At the r²SCAN+SOC level, HgSeTeZn in Pmn21 shows a volume of 28.4 Å^3/atom.
At the HSE12s level, Cd2OZr4 in P-1 shows a volume of 19.4 Å^3/atom.
At the rev-vdW-DF2 level, Te6AsP7 in Pm shows a volume of 23.3 Å^3/atom.
At the DFT (PBEsol) level, AlNdSi2 in P-3m1 shows a volume of 20.0 Å^3/atom.
At the MACE-MPA-0 (machine-learned potential) level, Ba2Au6AgZn in C2/m (remark: doubtful) shows a volume of 26.4 Å^3/atom.
According to rVV10, Br6GeMn2 in C2/m has a volume of 28.0 Å^3/atom.
At the r2SCAN meta-GGA level, GaInNa2S4 in I-4 shows a volume of 24.7 Å^3/atom.
At the DFT (PBEsol) level, Ni2PdPtSi4 in Pm shows a volume of 13.3 Å^3/atom.
At the r2SCAN meta-GGA level, CoCu4Pt2 in C2/m shows a volume of 12.8 Å^3/atom.
According to DFT (PBEsol), Nb2CuAl3 in P63/mmc has a volume of 14.8 Å^3/atom.
According to r²SCAN+SOC, CaIn4Ti2 in I4/mmm has a volume of 22.1 Å^3/atom.
According to MACE-MPA-0 (machine-learned potential), TiVAs in P4/nmm has a volume of 14.5 Å^3/atom.